orthorhombic Nb₂Ti₂CN₃ (space group Cmmm); DFT-PBEsol; atomic volume 10.1 Å³/atom
monoclinic Sc₂InGa₃N₆ (space group Pm), +2% biaxial strain in the (001) plane; DFT-PBEsol; atomic volume 10.9 Å³/atom